Computed values

cubic Nb3Zr13N16 (#221) | PBEsol | density ρ: 7.59 g/cm3 | energy relative to competing phases: 37 meV/atom | density of states at the Fermi energy: 0.34 per eV per atom